DFT results

Formula & Case & Functional & Remark & Intrinsic-atomic-orbital (IAO) charge of Cl (ground state) [e] \\
\hline
amorphous SiO2 on amorphous InGaZnO4 (model 2) & added Cl atom (bonded to 1 Si at 2.12 Å and 1 In at 2.55 Å with an angle of 107°; 0.4 Å into the amorphous SiO2 from the interface) at an O vacancy with added Cl (charge +1; 0.4 Å into the amorphous SiO2 from the interface) in a stack & DFT-HSE06 & one small model of the interface; includes a wider rearrangement of the stack & -0.17 \\